DFT results

Calculations on Sr18AgAu32 (Pmm2) with r2SCAN+rVV10 yield an average surface energy of the equilibrium crystal shape of 0.69 J m⁻², a surface area fraction of the dominant form on the equilibrium crystal shape of 47 %, an equilibrium crystal shape (ECS) flatness of 2.1, an elongation of the crystal's equilibrium form of 1.01, a Wulff shape sphericity Ψ of 0.83 and an energy of formation of a 5 nm nanocrystal of -0.548 eV atom⁻¹.